Compound  Symmetry  Case  Method  Result
In2Al2PSb3  Pmm2  -  HSE06  computed smallest direct gap 0.990 eV
LaBiFe2O6  R3, rhombohedral  +1.6% biaxial strain parallel to (0001), zero out-of-plane strain  HSE06  largest spin moment on one atom 4.060 μB